Zn₁₆AuSc₂ (space group R3m), (101̄1) surface | r²SCAN | surface energy per unit area: 1.18 J/m²
MoTaB₂ (space group Amm2), (015) surface | r²SCAN | surface energy per unit area: 3.31 J/m²
Zr₅N₂ (space group C2/c), (331) surface | PBEsol | surface energy per unit area: 2.18 J/m²
Cs₂SiS₃ (space group C2/m), (001) surface | r2SCAN+rVV10 | surface energy per unit area: 0.26 J/m²
NbTa₄Ge₃ (space group I4/mcm), (111) surface | r²SCAN | surface energy per unit area: 2.14 J/m²
FeSbTe (space group P21/c), (100) surface | r²SCAN | surface energy per unit area: 0.46 J/m²
Ga5As3Te3 (space group Pmm2), (132) surface | r²SCAN | surface energy per unit area: 0.52 J/m²
Bi₇Ni₈CoY₈ (space group F4̄3m), (110) surface | r²SCAN | surface energy per unit area: 1.31 J/m²